Simulation summary

With hybrid DFT (HSE06), we obtain for Sb<sub>3</sub>GaN<sub>4</sub> (space group P3m1) a theoretical smallest direct gap of 1.319 eV.